Computed values

compound & system & theory & remark & E_seg at the most stable site, relative to a bulk NiSi2 interstitial site (negative = bound) [eV] \\
\hline
interstitial H at the Σ3 (111)[1-10] symmetric tilt grain boundary in fluorite NiSi2 & one solute atom per 0.88 nm² & PBEsol & not checked against measurements & -1.36 \\